Computed values

At the ωB97X-D3(BJ) level, gaseous Se(iPr)Cl⁺ (doublet, cation of: chloro(isopropyl)selenium) shows a Se-C distance (center to ligand) of 1.954 Å, a Se-Cl distance of 2.068 Å and a C-Se-Cl angle of 101 degrees. At the ωB97X-D3(BJ) level, gaseous SeMe(SH) (name: methyl(sulfanyl)selenium) shows a Se-C distance of 1.942 Å, a Se-S distance of 2.177 Å and a C-Se-S angle of 100 degrees. At the ωB97X-D3(BJ) level, gaseous SeMe(NCO) (name: (isocyanato)(methyl)selenium) shows a Se-C distance (center to ligand) of 1.926 Å, a Se-N distance of 1.841 Å and a C-Se-N angle of 95 degrees. At the ωB97X-D3(BJ) level, gaseous SeMeCl (name: chloro(methyl)selenium) shows a Se-C distance of 1.930 Å, a Se-Cl distance of 2.159 Å and a C-Se-Cl angle of 97 degrees.